Nb4Co in I4/m, tetragonal, at the lattice parameters of Nb4Rh; HSE06; lowest zone-centre optic mode frequency (negative when imaginary): 113.5 cm-1
Zn2Zr3O8 in C2/m; PBEsol; lowest zone-centre optic mode frequency (negative when imaginary): 79.74 cm-1; average ε_∞: 4.691; long-wavelength index of refraction (isotropic average): 2.166
HfZr2MoN4 in P3m1; PBEsol; lowest zone-centre optic mode frequency (negative when imaginary): -45.34 cm-1
Pb3GeSSe3 in Cm, monoclinic, at the lattice parameters of Pb3SnSSe3; r²SCAN; lowest zone-centre optic mode frequency (negative when imaginary): -54.33 cm-1
Sc2AlN3 in C2/m, monoclinic; PET-MAD-S 1.6 (machine-learned potential); lowest zone-centre optic mode frequency (negative when imaginary): 109.0 cm-1
NaLiCdO2 in P3m1; PBEsol; lowest zone-centre optic mode frequency (negative when imaginary): 118.0 cm-1
Ti2Te in P63/mmc, hexagonal; HISS+SOC; lowest zone-centre optic mode frequency (negative when imaginary): 82.08 cm-1
SnSi7C2Ge6 in Imm2, orthorhombic; r²SCAN; lowest zone-centre optic mode frequency (negative when imaginary): 45.42 cm-1
ordered CaSe0.75Te0.25 in I4/mmm, tetragonal; r²SCAN; lowest zone-centre optic mode frequency (negative when imaginary): 73.93 cm-1; average ε_∞: 5.296; long-wavelength index of refraction (isotropic average): 2.301; birefringence (n_e − n_o): 0.000
Ba2ZnWO6 in Fm-3m, +3.6% biaxial strain in the (110) plane; r²SCAN (remark: doubtful: two programs disagree under PBEsol); lowest zone-centre optic mode frequency (negative when imaginary): 14.81 cm-1
Ti2GaN in R-3m, rhombohedral, under an applied pressure of 10 GPa; PBEsol; lowest zone-centre optic mode frequency (negative when imaginary): 147.8 cm-1
CoIrGe2Si2 in R-3m, rhombohedral; PET-OMat-S (machine-learned potential); lowest zone-centre optic mode frequency (negative when imaginary): 87.81 cm-1